- ErPt₄Si₃Sr₂ (P4̄m2, tetragonal): PBEsol lattice constant a 4.298 Å, lattice constant c 10.57 Å, density 10.26 g/cm³, mean distance to the nearest neighbour 2.642 Å, shortest distance from Si to its first shell of neighbours 2.389 Å, longest distance from Si to its first shell of neighbours 3.039 Å
- TiPtO4 (P2/m): HSE06+D3(BJ) (remark: doubtful) theoretical smallest direct gap 1.360 eV
- Nb₂S₇Ta₂Te (Pm, monoclinic): r2SCAN (remark: doubtful: it includes the strain energy of another functional's geometry) formation energy -1.1 eV per atom
- MoSe₈TiW₂ (Pmm2, orthorhombic): HSE06 density of states within about 0.4 eV of the Fermi level 0.192 states/eV per atom